Calculations on Zn8CdSe9 in No. 1 (far configuration) with rVV10+U (remark: doubtful: it includes the strain energy of another functional's geometry) yield an interaction energy of the pair (negative for attraction) of -0.013 eV.
Calculations on an O dopant on a N site in La3ZnN in No. 167 (substitution level 1/6) with DFT-HSE06 (remark: doubtful: it includes the strain energy of another functional's geometry) yield a substitution energy of -2.82 eV.